{"compound": "Mo in place of one Ti atom 0.6 Å below the Si/Ti-terminated C54-TiSi2(131) surface", "system": "axes a < b < c", "method": "rev-vdW-DF2", "perpendicular height of molybdenum measured from the outermost atoms of the clean surface [Å]": -0.73, "Mo off-centering distance [Å]": 0.12, "nearest Mo–Si separation [Å]": 2.50, "nearest Mo–Ti separation [Å]": 3.12, "Bader charge of the molybdenum atom [e]": 0.10, "maximum atomic displacement d_max in the host [Å]": 0.08}